Relaxed structures from a DFT study of these cases:
- RuO4 adsorbed on hydroxylated rutile SnO2(110), with 4.7 terminal OH and 4.7 bridging OH per nm²
- the reaction O-H* + RuO4 → O-RuO3(OH)* on hydroxylated rutile SnO2(110), with 4.7 terminal OH and 4.7 bridging OH per nm²

They can include metastable forms and reference structures, such as a clean host or a free molecule. Learned potentials proposed many of the starting structures, and made any amorphous part.

A slab (H24O112RuSn48), relaxed in r2SCAN+rVV10 with the first 90 atoms held:
185
Lattice="11.7086 0 0 4.0184 10.9974 0 0 0 32.5" pbc="T T F"
H 0.828 0.143 6.003
H 3.453 1.976 6.006
H 6.062 3.806 6
H 8.692 5.643 6.003
H 11.317 7.475 6.007
H 13.927 9.304 6.001
O 2.922 1.295 6.444
O 5.537 3.125 6.444
O 8.164 4.962 6.444
O 10.786 6.794 6.445
O 13.402 8.622 6.445
O 4.319 10.459 6.444
H 6.565 1.755 6.693
H 9.187 3.588 6.692
H 11.807 5.422 6.694
H 2.718 7.256 6.695
H 5.341 9.089 6.694
H 7.963 10.921 6.693
O 7.095 1.01 7.107
O 9.716 2.843 7.107
O 12.337 4.676 7.109
O 3.249 6.51 7.108
O 5.871 8.343 7.108
O 8.492 10.176 7.108
O 9.669 0.12 8.24
O 12.29 1.953 8.241
O 3.202 3.786 8.242
O 5.824 5.618 8.24
O 8.445 7.452 8.241
O 11.066 9.284 8.242
Sn 2.659 1.777 8.392
Sn 5.279 3.61 8.392
Sn 7.901 5.443 8.391
Sn 10.522 7.275 8.392
Sn 13.143 9.109 8.392
Sn 4.056 10.942 8.392
Sn 8.5 1.793 8.464
Sn 11.122 3.626 8.466
Sn 2.034 5.459 8.466
Sn 4.655 7.292 8.465
Sn 7.277 9.125 8.466
Sn 9.898 10.958 8.466
O 4.719 1.633 8.638
O 7.339 3.466 8.635
O 9.961 5.299 8.638
O 12.582 7.132 8.638
O 3.494 8.965 8.635
O 6.116 10.798 8.637
O 7.262 0.776 9.745
O 9.883 2.609 9.745
O 12.504 4.442 9.746
O 3.417 6.274 9.746
O 6.038 8.107 9.745
O 8.659 9.94 9.746
O 11.658 0.071 10.449
O 5.192 3.738 10.449
O 7.813 5.57 10.449
O 2.571 1.904 10.45
O 10.434 7.403 10.45
O 13.056 9.236 10.45
Sn 1.314 0.911 11.747
O 5.114 1.058 11.712
Sn 3.936 2.744 11.747
O 7.735 2.891 11.712
Sn 6.556 4.577 11.747
O 10.356 4.724 11.713
Sn 9.178 6.41 11.747
O 12.977 6.557 11.713
Sn 11.799 8.243 11.747
O 3.89 8.39 11.713
Sn 14.42 10.076 11.748
O 6.511 10.223 11.714
Sn 7.173 0.904 11.802
Sn 9.794 2.737 11.802
Sn 12.415 4.57 11.802
Sn 3.328 6.403 11.802
Sn 5.949 8.236 11.802
Sn 8.57 10.069 11.802
O 9.226 0.759 11.857
O 11.847 2.592 11.857
O 2.76 4.425 11.858
O 5.381 6.258 11.858
O 8.002 8.091 11.858
O 10.623 9.924 11.857
O 2.657 1.782 13.054
O 5.278 3.615 13.054
O 7.899 5.448 13.054
O 10.52 7.28 13.054
O 13.141 9.114 13.054
O 4.054 10.947 13.054
O 7.123 0.977 13.847
O 9.743 2.809 13.847
O 12.366 4.642 13.847
O 3.278 6.475 13.848
O 5.899 8.308 13.848
O 8.519 10.14 13.848
O 9.642 0.165 15.043
O 12.262 1.997 15.044
O 3.176 3.831 15.046
O 5.797 5.663 15.045
O 8.417 7.497 15.043
O 11.039 9.329 15.044
Sn 11.695 0.02 15.102
Sn 2.607 1.853 15.1
Sn 5.229 3.685 15.101
Sn 7.85 5.519 15.099
Sn 10.471 7.351 15.099
Sn 13.092 9.185 15.1
Sn 5.844 0.013 15.152
O 4.666 1.699 15.19
Sn 8.467 1.846 15.155
O 7.288 3.532 15.19
Sn 11.087 3.678 15.153
O 9.909 5.364 15.19
Sn 13.708 5.513 15.155
O 12.53 7.198 15.188
Sn 4.621 7.345 15.154
O 3.443 9.031 15.191
Sn 7.241 9.177 15.157
O 6.063 10.863 15.19
O 7.211 0.849 16.449
O 12.453 4.512 16.449
O 9.833 2.684 16.453
O 3.366 6.353 16.453
O 5.985 8.181 16.454
O 8.608 10.017 16.451
O 11.605 0.146 17.16
O 2.518 1.978 17.156
O 5.142 3.811 17.159
O 7.763 5.647 17.155
O 10.382 7.479 17.154
O 13.007 9.312 17.156
O 12.921 6.618 18.244
O 5.064 1.123 18.265
O 7.683 2.953 18.257
O 10.308 4.786 18.269
O 3.843 8.452 18.283
O 6.459 10.285 18.257
Sn 1.282 0.959 18.438
Sn 3.901 2.793 18.436
Sn 6.526 4.629 18.434
Sn 9.147 6.459 18.436
Sn 11.766 8.293 18.432
Sn 14.387 10.124 18.441
Sn 7.124 0.975 18.503
Sn 9.743 2.81 18.512
Sn 12.367 4.641 18.504
Sn 3.273 6.478 18.51
Sn 5.903 8.307 18.513
Sn 8.519 10.142 18.509
O 9.2 0.801 18.662
O 11.822 2.635 18.669
O 2.736 4.466 18.651
O 5.35 6.298 18.666
O 7.98 8.132 18.653
O 10.597 9.967 18.66
O 2.69 1.742 19.794
O 5.322 3.566 19.801
O 7.933 5.405 19.791
O 10.55 7.245 19.793
O 13.168 9.072 19.793
O 4.084 10.908 19.799
H 3.222 0.994 20.204
H 5.864 2.806 20.192
H 8.464 4.655 20.203
H 11.081 6.501 20.208
H 13.695 8.318 20.203
H 4.609 10.166 20.221
O 6.867 1.478 20.448
O 9.467 3.29 20.458
O 12.13 5.153 20.45
O 2.939 6.926 20.456
O 5.687 8.813 20.458
O 8.249 10.622 20.455
H 2.335 6.258 20.819
H 6.35 0.807 20.914
H 8.92 2.616 20.889
H 11.663 4.459 20.936
H 7.694 9.949 20.876
H 5.305 8.085 20.968
O 5.53 5.991 21.757
O 3.297 4.365 21.898
Ru 4.767 4.759 22.618
O 5.763 3.403 22.697
O 4.469 5.302 24.181

A slab (H24O112RuSn48), relaxed in r2SCAN+rVV10 with the first 90 atoms held:
185
Lattice="11.7086 0 0 4.0184 10.9974 0 0 0 32.5" pbc="T T F"
H 0.828 0.143 6.003
H 3.453 1.976 6.006
H 6.062 3.806 6
H 8.692 5.643 6.003
H 11.317 7.475 6.007
H 13.927 9.304 6.001
O 2.922 1.295 6.444
O 5.537 3.125 6.444
O 8.164 4.962 6.444
O 10.786 6.794 6.445
O 13.402 8.622 6.445
O 4.319 10.459 6.444
H 6.565 1.755 6.693
H 9.187 3.588 6.692
H 11.807 5.422 6.694
H 2.718 7.256 6.695
H 5.341 9.089 6.694
H 7.963 10.921 6.693
O 7.095 1.01 7.107
O 9.716 2.843 7.107
O 12.337 4.676 7.109
O 3.249 6.51 7.108
O 5.871 8.343 7.108
O 8.492 10.176 7.108
O 9.669 0.12 8.24
O 12.29 1.953 8.241
O 3.202 3.786 8.242
O 5.824 5.618 8.24
O 8.445 7.452 8.241
O 11.066 9.284 8.242
Sn 2.659 1.777 8.392
Sn 5.279 3.61 8.392
Sn 7.901 5.443 8.391
Sn 10.522 7.275 8.392
Sn 13.143 9.109 8.392
Sn 4.056 10.942 8.392
Sn 8.5 1.793 8.464
Sn 11.122 3.626 8.466
Sn 2.034 5.459 8.466
Sn 4.655 7.292 8.465
Sn 7.277 9.125 8.466
Sn 9.898 10.958 8.466
O 4.719 1.633 8.638
O 7.339 3.466 8.635
O 9.961 5.299 8.638
O 12.582 7.132 8.638
O 3.494 8.965 8.635
O 6.116 10.798 8.637
O 7.262 0.776 9.745
O 9.883 2.609 9.745
O 12.504 4.442 9.746
O 3.417 6.274 9.746
O 6.038 8.107 9.745
O 8.659 9.94 9.746
O 11.658 0.071 10.449
O 5.192 3.738 10.449
O 7.813 5.57 10.449
O 2.571 1.904 10.45
O 10.434 7.403 10.45
O 13.056 9.236 10.45
Sn 1.314 0.911 11.747
O 5.114 1.058 11.712
Sn 3.936 2.744 11.747
O 7.735 2.891 11.712
Sn 6.556 4.577 11.747
O 10.356 4.724 11.713
Sn 9.178 6.41 11.747
O 12.977 6.557 11.713
Sn 11.799 8.243 11.747
O 3.89 8.39 11.713
Sn 14.42 10.076 11.748
O 6.511 10.223 11.714
Sn 7.173 0.904 11.802
Sn 9.794 2.737 11.802
Sn 12.415 4.57 11.802
Sn 3.328 6.403 11.802
Sn 5.949 8.236 11.802
Sn 8.57 10.069 11.802
O 9.226 0.759 11.857
O 11.847 2.592 11.857
O 2.76 4.425 11.858
O 5.381 6.258 11.858
O 8.002 8.091 11.858
O 10.623 9.924 11.857
O 2.657 1.782 13.054
O 5.278 3.615 13.054
O 7.899 5.448 13.054
O 10.52 7.28 13.054
O 13.141 9.114 13.054
O 4.054 10.947 13.054
O 7.123 0.977 13.847
O 9.743 2.809 13.847
O 12.366 4.642 13.847
O 3.278 6.474 13.848
O 5.899 8.307 13.848
O 8.519 10.14 13.847
O 9.642 0.165 15.043
O 12.262 1.997 15.044
O 3.176 3.831 15.046
O 5.797 5.663 15.045
O 8.417 7.497 15.044
O 11.039 9.329 15.044
Sn 11.695 0.02 15.102
Sn 2.607 1.853 15.1
Sn 5.229 3.685 15.101
Sn 7.85 5.519 15.099
Sn 10.471 7.351 15.1
Sn 13.092 9.185 15.1
Sn 5.844 0.013 15.152
O 4.666 1.699 15.191
Sn 8.466 1.846 15.154
O 7.287 3.532 15.19
Sn 11.087 3.679 15.153
O 9.908 5.364 15.19
Sn 13.708 5.512 15.155
O 12.53 7.198 15.188
Sn 4.621 7.344 15.154
O 3.443 9.03 15.191
Sn 7.241 9.177 15.157
O 6.063 10.863 15.19
O 7.211 0.849 16.449
O 12.453 4.512 16.449
O 9.833 2.683 16.452
O 3.365 6.352 16.453
O 5.985 8.181 16.454
O 8.608 10.017 16.451
O 11.605 0.145 17.16
O 2.518 1.979 17.156
O 5.141 3.811 17.159
O 7.762 5.647 17.155
O 10.382 7.479 17.154
O 13.007 9.311 17.156
O 12.921 6.617 18.246
O 5.063 1.122 18.263
O 7.683 2.953 18.258
O 10.307 4.785 18.265
O 3.842 8.452 18.283
O 6.458 10.285 18.256
Sn 1.282 0.96 18.438
Sn 3.901 2.793 18.435
Sn 6.526 4.629 18.434
Sn 9.146 6.46 18.436
Sn 11.766 8.292 18.433
Sn 14.387 10.124 18.442
Sn 7.124 0.975 18.503
Sn 9.743 2.81 18.511
Sn 12.366 4.641 18.505
Sn 3.273 6.477 18.51
Sn 5.902 8.307 18.513
Sn 8.519 10.142 18.508
O 9.2 0.801 18.662
O 11.821 2.634 18.667
O 2.735 4.466 18.653
O 5.35 6.298 18.663
O 7.98 8.132 18.652
O 10.597 9.967 18.659
O 2.69 1.742 19.795
O 5.32 3.566 19.8
O 7.933 5.405 19.791
O 10.55 7.244 19.792
O 13.169 9.072 19.793
O 4.085 10.907 19.799
H 3.223 0.993 20.204
H 5.862 2.805 20.192
H 8.465 4.655 20.202
H 11.081 6.498 20.206
H 13.695 8.318 20.205
H 4.61 10.166 20.22
O 6.865 1.479 20.447
O 9.472 3.293 20.458
O 12.118 5.147 20.45
O 2.946 6.928 20.456
O 5.688 8.814 20.458
O 8.25 10.622 20.454
H 2.355 6.255 20.831
H 6.35 0.806 20.915
H 8.933 2.618 20.895
H 11.634 4.456 20.924
H 7.696 9.947 20.875
H 5.305 8.086 20.968
O 5.537 5.993 21.733
O 3.305 4.371 21.924
Ru 4.788 4.768 22.617
O 5.784 3.411 22.688
O 4.518 5.326 24.18

A slab (H24O112RuSn48), relaxed in r2SCAN+rVV10 with the first 90 atoms held:
185
Lattice="11.7086 0 0 4.0184 10.9974 0 0 0 32.5" pbc="T T F"
H 0.828 0.143 6.003
H 3.453 1.976 6.006
H 6.062 3.806 6
H 8.692 5.643 6.003
H 11.317 7.475 6.007
H 13.927 9.304 6.001
O 2.922 1.295 6.444
O 5.537 3.125 6.444
O 8.164 4.962 6.444
O 10.786 6.794 6.445
O 13.402 8.622 6.445
O 4.319 10.459 6.444
H 6.565 1.755 6.693
H 9.187 3.588 6.692
H 11.807 5.422 6.694
H 2.718 7.256 6.695
H 5.341 9.089 6.694
H 7.963 10.921 6.693
O 7.095 1.01 7.107
O 9.716 2.843 7.107
O 12.337 4.676 7.109
O 3.249 6.51 7.108
O 5.871 8.343 7.108
O 8.492 10.176 7.108
O 9.669 0.12 8.24
O 12.29 1.953 8.241
O 3.202 3.786 8.242
O 5.824 5.618 8.24
O 8.445 7.452 8.241
O 11.066 9.284 8.242
Sn 2.659 1.777 8.392
Sn 5.279 3.61 8.392
Sn 7.901 5.443 8.391
Sn 10.522 7.275 8.392
Sn 13.143 9.109 8.392
Sn 4.056 10.942 8.392
Sn 8.5 1.793 8.464
Sn 11.122 3.626 8.466
Sn 2.034 5.459 8.466
Sn 4.655 7.292 8.465
Sn 7.277 9.125 8.466
Sn 9.898 10.958 8.466
O 4.719 1.633 8.638
O 7.339 3.466 8.635
O 9.961 5.299 8.638
O 12.582 7.132 8.638
O 3.494 8.965 8.635
O 6.116 10.798 8.637
O 7.262 0.776 9.745
O 9.883 2.609 9.745
O 12.504 4.442 9.746
O 3.417 6.274 9.746
O 6.038 8.107 9.745
O 8.659 9.94 9.746
O 11.658 0.071 10.449
O 5.192 3.738 10.449
O 7.813 5.57 10.449
O 2.571 1.904 10.45
O 10.434 7.403 10.45
O 13.056 9.236 10.45
Sn 1.314 0.911 11.747
O 5.114 1.058 11.712
Sn 3.936 2.744 11.747
O 7.735 2.891 11.712
Sn 6.556 4.577 11.747
O 10.356 4.724 11.713
Sn 9.178 6.41 11.747
O 12.977 6.557 11.713
Sn 11.799 8.243 11.747
O 3.89 8.39 11.713
Sn 14.42 10.076 11.748
O 6.511 10.223 11.714
Sn 7.173 0.904 11.802
Sn 9.794 2.737 11.802
Sn 12.415 4.57 11.802
Sn 3.328 6.403 11.802
Sn 5.949 8.236 11.802
Sn 8.57 10.069 11.802
O 9.226 0.759 11.857
O 11.847 2.592 11.857
O 2.76 4.425 11.858
O 5.381 6.258 11.858
O 8.002 8.091 11.858
O 10.623 9.924 11.857
O 2.657 1.782 13.054
O 5.278 3.615 13.054
O 7.899 5.448 13.054
O 10.52 7.28 13.054
O 13.141 9.114 13.054
O 4.054 10.947 13.054
O 7.123 0.977 13.847
O 9.743 2.809 13.847
O 12.366 4.642 13.847
O 3.278 6.475 13.848
O 5.899 8.308 13.849
O 8.519 10.14 13.848
O 9.642 0.165 15.043
O 12.262 1.997 15.043
O 3.176 3.831 15.046
O 5.796 5.663 15.045
O 8.417 7.497 15.043
O 11.039 9.33 15.043
Sn 11.695 0.02 15.102
Sn 2.607 1.853 15.1
Sn 5.228 3.685 15.101
Sn 7.849 5.519 15.099
Sn 10.47 7.352 15.099
Sn 13.092 9.185 15.1
Sn 5.844 0.013 15.152
O 4.666 1.699 15.191
Sn 8.466 1.846 15.155
O 7.287 3.532 15.19
Sn 11.087 3.678 15.153
O 9.908 5.365 15.19
Sn 13.708 5.513 15.155
O 12.53 7.198 15.188
Sn 4.621 7.345 15.154
O 3.443 9.031 15.192
Sn 7.241 9.178 15.157
O 6.063 10.863 15.19
O 7.21 0.849 16.449
O 12.453 4.512 16.449
O 9.833 2.684 16.453
O 3.366 6.353 16.453
O 5.984 8.181 16.454
O 8.608 10.018 16.451
O 11.605 0.145 17.16
O 2.518 1.979 17.157
O 5.141 3.812 17.16
O 7.762 5.647 17.155
O 10.381 7.479 17.154
O 13.007 9.312 17.156
O 12.92 6.617 18.242
O 5.064 1.123 18.267
O 7.683 2.953 18.257
O 10.308 4.786 18.267
O 3.843 8.452 18.285
O 6.458 10.285 18.257
Sn 1.281 0.959 18.438
Sn 3.9 2.793 18.438
Sn 6.526 4.629 18.433
Sn 9.147 6.46 18.435
Sn 11.765 8.293 18.432
Sn 14.386 10.124 18.441
Sn 7.124 0.975 18.503
Sn 9.743 2.81 18.512
Sn 12.366 4.641 18.504
Sn 3.272 6.478 18.511
Sn 5.903 8.306 18.514
Sn 8.518 10.142 18.509
O 9.2 0.801 18.661
O 11.821 2.635 18.669
O 2.735 4.466 18.653
O 5.349 6.298 18.667
O 7.98 8.132 18.651
O 10.596 9.968 18.66
O 2.69 1.741 19.795
O 5.323 3.565 19.801
O 7.934 5.406 19.79
O 10.549 7.246 19.792
O 13.168 9.072 19.792
O 4.084 10.908 19.799
H 3.223 0.992 20.204
H 5.865 2.805 20.192
H 8.466 4.657 20.2
H 11.08 6.502 20.206
H 13.694 8.317 20.202
H 4.608 10.167 20.223
O 6.87 1.48 20.448
O 12.125 5.155 20.449
O 9.468 3.293 20.458
O 2.93 6.926 20.456
O 5.691 8.814 20.46
O 8.244 10.621 20.455
H 2.319 6.26 20.812
H 6.36 0.806 20.919
H 8.918 2.623 20.89
H 11.653 4.463 20.933
H 7.684 9.949 20.873
H 5.319 8.084 20.973
O 5.529 5.988 21.734
O 3.288 4.372 21.868
Ru 4.757 4.76 22.593
O 5.744 3.399 22.685
O 4.457 5.31 24.153

A slab (H24O112RuSn48), relaxed in r2SCAN+rVV10 with the first 90 atoms held:
185
Lattice="11.7086 0 0 4.0184 10.9974 0 0 0 32.5" pbc="T T F"
H 0.828 0.143 6.003
H 3.453 1.976 6.006
H 6.062 3.806 6
H 8.692 5.643 6.003
H 11.317 7.475 6.007
H 13.927 9.304 6.001
O 2.922 1.295 6.444
O 5.537 3.125 6.444
O 8.164 4.962 6.444
O 10.786 6.794 6.445
O 13.402 8.622 6.445
O 4.319 10.459 6.444
H 6.565 1.755 6.693
H 9.187 3.588 6.692
H 11.807 5.422 6.694
H 2.718 7.256 6.695
H 5.341 9.089 6.694
H 7.963 10.921 6.693
O 7.095 1.01 7.107
O 9.716 2.843 7.107
O 12.337 4.676 7.109
O 3.249 6.51 7.108
O 5.871 8.343 7.108
O 8.492 10.176 7.108
O 9.669 0.12 8.24
O 12.29 1.953 8.241
O 3.202 3.786 8.242
O 5.824 5.618 8.24
O 8.445 7.452 8.241
O 11.066 9.284 8.242
Sn 2.659 1.777 8.392
Sn 5.279 3.61 8.392
Sn 7.901 5.443 8.391
Sn 10.522 7.275 8.392
Sn 13.143 9.109 8.392
Sn 4.056 10.942 8.392
Sn 8.5 1.793 8.464
Sn 11.122 3.626 8.466
Sn 2.034 5.459 8.466
Sn 4.655 7.292 8.465
Sn 7.277 9.125 8.466
Sn 9.898 10.958 8.466
O 4.719 1.633 8.638
O 7.339 3.466 8.635
O 9.961 5.299 8.638
O 12.582 7.132 8.638
O 3.494 8.965 8.635
O 6.116 10.798 8.637
O 7.262 0.776 9.745
O 9.883 2.609 9.745
O 12.504 4.442 9.746
O 3.417 6.274 9.746
O 6.038 8.107 9.745
O 8.659 9.94 9.746
O 11.658 0.071 10.449
O 5.192 3.738 10.449
O 7.813 5.57 10.449
O 2.571 1.904 10.45
O 10.434 7.403 10.45
O 13.056 9.236 10.45
Sn 1.314 0.911 11.747
O 5.114 1.058 11.712
Sn 3.936 2.744 11.747
O 7.735 2.891 11.712
Sn 6.556 4.577 11.747
O 10.356 4.724 11.713
Sn 9.178 6.41 11.747
O 12.977 6.557 11.713
Sn 11.799 8.243 11.747
O 3.89 8.39 11.713
Sn 14.42 10.076 11.748
O 6.511 10.223 11.714
Sn 7.173 0.904 11.802
Sn 9.794 2.737 11.802
Sn 12.415 4.57 11.802
Sn 3.328 6.403 11.802
Sn 5.949 8.236 11.802
Sn 8.57 10.069 11.802
O 9.226 0.759 11.857
O 11.847 2.592 11.857
O 2.76 4.425 11.858
O 5.381 6.258 11.858
O 8.002 8.091 11.858
O 10.623 9.924 11.857
O 2.657 1.782 13.054
O 5.278 3.615 13.054
O 7.899 5.448 13.054
O 10.52 7.28 13.054
O 13.141 9.114 13.054
O 4.054 10.947 13.054
O 7.122 0.977 13.847
O 9.744 2.81 13.847
O 12.366 4.642 13.848
O 3.278 6.475 13.848
O 5.899 8.307 13.848
O 8.52 10.141 13.848
O 9.642 0.165 15.042
O 12.263 1.998 15.044
O 3.175 3.831 15.044
O 5.797 5.663 15.046
O 8.417 7.496 15.044
O 11.039 9.33 15.043
Sn 11.694 0.02 15.1
Sn 2.607 1.853 15.1
Sn 5.228 3.685 15.1
Sn 7.85 5.519 15.099
Sn 10.471 7.352 15.1
Sn 13.092 9.184 15.1
Sn 5.844 0.013 15.154
O 4.666 1.699 15.19
Sn 8.466 1.846 15.153
O 7.287 3.532 15.191
Sn 11.088 3.679 15.153
O 9.909 5.365 15.19
Sn 13.708 5.512 15.156
O 12.53 7.198 15.189
Sn 4.621 7.344 15.155
O 3.443 9.031 15.189
Sn 7.242 9.178 15.154
O 6.063 10.864 15.19
O 9.832 2.683 16.449
O 7.21 0.851 16.451
O 12.453 4.515 16.453
O 3.365 6.35 16.454
O 5.987 8.182 16.451
O 8.608 10.015 16.452
O 11.606 0.147 17.156
O 2.519 1.982 17.157
O 5.137 3.81 17.157
O 7.762 5.645 17.157
O 10.383 7.479 17.155
O 13.005 9.311 17.156
O 5.062 1.122 18.265
O 7.684 2.953 18.262
O 10.304 4.787 18.262
O 12.925 6.619 18.259
O 3.841 8.453 18.266
O 6.461 10.286 18.258
Sn 1.281 0.96 18.435
Sn 3.901 2.793 18.441
Sn 6.522 4.625 18.43
Sn 9.146 6.461 18.435
Sn 11.766 8.293 18.436
Sn 14.387 10.125 18.438
Sn 7.123 0.975 18.507
Sn 9.745 2.807 18.504
Sn 12.364 4.644 18.511
Sn 3.277 6.477 18.512
Sn 5.899 8.31 18.508
Sn 8.52 10.141 18.509
O 9.201 0.802 18.659
O 11.82 2.634 18.663
O 2.734 4.468 18.668
O 5.356 6.3 18.657
O 7.975 8.131 18.663
O 10.596 9.966 18.658
O 2.687 1.741 19.796
O 5.312 3.578 19.799
O 7.936 5.392 19.797
O 10.548 7.244 19.793
O 13.169 9.076 19.793
O 4.085 10.909 19.794
H 3.218 0.992 20.206
H 5.847 2.835 20.214
H 8.487 4.628 20.173
H 11.075 6.5 20.212
H 13.699 8.326 20.205
H 4.616 10.164 20.209
O 9.478 3.311 20.449
O 6.872 1.459 20.453
O 12.098 5.125 20.458
O 2.998 6.978 20.451
O 5.656 8.809 20.454
O 8.255 10.622 20.456
H 6.355 0.778 20.907
H 8.92 2.658 20.897
H 11.564 4.447 20.897
H 2.503 6.287 20.913
H 5.17 8.111 20.917
H 7.722 9.941 20.891
O 5.588 6.152 21.782
O 7.18 3.961 22.293
O 8.219 6.512 22.554
Ru 6.847 5.554 22.73
O 6.367 5.585 24.341

A slab (H24O112RuSn48), relaxed in r2SCAN+rVV10 with the first 90 atoms held:
185
Lattice="11.7086 0 0 4.0184 10.9974 0 0 0 32.5" pbc="T T F"
H 0.828 0.143 6.003
H 3.453 1.976 6.006
H 6.062 3.806 6
H 8.692 5.643 6.003
H 11.317 7.475 6.007
H 13.927 9.304 6.001
O 2.922 1.295 6.444
O 5.537 3.125 6.444
O 8.164 4.962 6.444
O 10.786 6.794 6.445
O 13.402 8.622 6.445
O 4.319 10.459 6.444
H 6.565 1.755 6.693
H 9.187 3.588 6.692
H 11.807 5.422 6.694
H 2.718 7.256 6.695
H 5.341 9.089 6.694
H 7.963 10.921 6.693
O 7.095 1.01 7.107
O 9.716 2.843 7.107
O 12.337 4.676 7.109
O 3.249 6.51 7.108
O 5.871 8.343 7.108
O 8.492 10.176 7.108
O 9.669 0.12 8.24
O 12.29 1.953 8.241
O 3.202 3.786 8.242
O 5.824 5.618 8.24
O 8.445 7.452 8.241
O 11.066 9.284 8.242
Sn 2.659 1.777 8.392
Sn 5.279 3.61 8.392
Sn 7.901 5.443 8.391
Sn 10.522 7.275 8.392
Sn 13.143 9.109 8.392
Sn 4.056 10.942 8.392
Sn 8.5 1.793 8.464
Sn 11.122 3.626 8.466
Sn 2.034 5.459 8.466
Sn 4.655 7.292 8.465
Sn 7.277 9.125 8.466
Sn 9.898 10.958 8.466
O 4.719 1.633 8.638
O 7.339 3.466 8.635
O 9.961 5.299 8.638
O 12.582 7.132 8.638
O 3.494 8.965 8.635
O 6.116 10.798 8.637
O 7.262 0.776 9.745
O 9.883 2.609 9.745
O 12.504 4.442 9.746
O 3.417 6.274 9.746
O 6.038 8.107 9.745
O 8.659 9.94 9.746
O 11.658 0.071 10.449
O 5.192 3.738 10.449
O 7.813 5.57 10.449
O 2.571 1.904 10.45
O 10.434 7.403 10.45
O 13.056 9.236 10.45
Sn 1.314 0.911 11.747
O 5.114 1.058 11.712
Sn 3.936 2.744 11.747
O 7.735 2.891 11.712
Sn 6.556 4.577 11.747
O 10.356 4.724 11.713
Sn 9.178 6.41 11.747
O 12.977 6.557 11.713
Sn 11.799 8.243 11.747
O 3.89 8.39 11.713
Sn 14.42 10.076 11.748
O 6.511 10.223 11.714
Sn 7.173 0.904 11.802
Sn 9.794 2.737 11.802
Sn 12.415 4.57 11.802
Sn 3.328 6.403 11.802
Sn 5.949 8.236 11.802
Sn 8.57 10.069 11.802
O 9.226 0.759 11.857
O 11.847 2.592 11.857
O 2.76 4.425 11.858
O 5.381 6.258 11.858
O 8.002 8.091 11.858
O 10.623 9.924 11.857
O 2.657 1.782 13.054
O 5.278 3.615 13.054
O 7.899 5.448 13.054
O 10.52 7.28 13.054
O 13.141 9.114 13.054
O 4.054 10.947 13.054
O 7.123 0.976 13.849
O 9.744 2.808 13.848
O 12.365 4.64 13.847
O 3.279 6.475 13.847
O 5.898 8.307 13.847
O 8.522 10.141 13.848
O 9.642 0.164 15.043
O 12.261 1.997 15.046
O 3.177 3.83 15.047
O 5.798 5.663 15.045
O 8.417 7.495 15.046
O 11.04 9.331 15.046
Sn 11.694 0.018 15.1
Sn 2.607 1.852 15.097
Sn 5.23 3.685 15.1
Sn 7.85 5.517 15.102
Sn 10.471 7.352 15.099
Sn 13.093 9.184 15.101
Sn 5.846 0.015 15.159
O 4.667 1.699 15.188
Sn 8.466 1.844 15.153
O 7.289 3.531 15.193
Sn 11.086 3.678 15.156
O 9.908 5.364 15.188
Sn 13.709 5.512 15.152
O 12.53 7.198 15.188
Sn 4.622 7.344 15.156
O 3.443 9.03 15.188
Sn 7.241 9.177 15.15
O 6.063 10.862 15.189
O 12.454 4.518 16.447
O 8.606 10.013 16.447
O 7.211 0.861 16.46
O 9.824 2.683 16.454
O 3.367 6.348 16.451
O 5.987 8.184 16.453
O 2.522 1.971 17.15
O 11.603 0.141 17.157
O 5.152 3.808 17.158
O 7.761 5.636 17.163
O 10.383 7.477 17.153
O 13.006 9.314 17.157
O 10.303 4.787 18.24
O 5.061 1.119 18.25
O 7.689 2.951 18.332
O 12.929 6.62 18.259
O 3.839 8.451 18.266
O 6.464 10.283 18.271
Sn 1.283 0.957 18.431
Sn 3.899 2.791 18.425
Sn 6.523 4.626 18.449
Sn 9.149 6.457 18.434
Sn 11.767 8.29 18.433
Sn 14.386 10.124 18.443
Sn 7.122 0.972 18.523
Sn 9.755 2.809 18.511
Sn 12.365 4.643 18.503
Sn 3.278 6.474 18.509
Sn 5.899 8.306 18.513
Sn 8.522 10.137 18.499
O 11.833 2.631 18.629
O 10.596 9.959 18.642
O 9.198 0.804 18.686
O 2.733 4.466 18.653
O 5.355 6.298 18.662
O 7.978 8.131 18.661
O 2.685 1.746 19.789
O 5.284 3.586 19.794
O 7.927 5.42 19.803
O 10.555 7.236 19.79
O 13.169 9.073 19.795
O 4.086 10.91 19.795
H 3.215 1.007 20.208
H 5.794 2.851 20.233
H 11.09 6.486 20.197
H 13.697 8.328 20.212
H 4.615 10.165 20.211
H 8.435 4.697 20.258
O 12.081 5.113 20.447
O 8.299 10.64 20.449
O 6.745 1.34 20.483
O 9.63 3.33 20.456
O 3.02 6.956 20.457
O 5.635 8.788 20.459
H 6.086 0.683 20.772
H 11.484 4.451 20.832
H 2.507 6.271 20.908
H 5.102 8.109 20.897
H 7.825 9.952 20.937
H 9.434 2.573 21.026
O 7.026 3.519 22.287
O 8.817 1.401 22.503
Ru 7.414 2.109 23.125
O 6.126 1.025 23.163
O 7.738 2.548 24.714
